(010) HfTa2C2 surface (space group Immm), 8.6 Å film
functional: r2SCAN meta-GGA
surface energy σ: 2.30 J m-2